{"formula": "HfV3C4", "sg": "Pm-3m", "xc": "RPA@r²SCAN", "ΔH_mix relative to HfC (Fm-3m) and VC (Fm-3m) [meV/atom]": 125.4}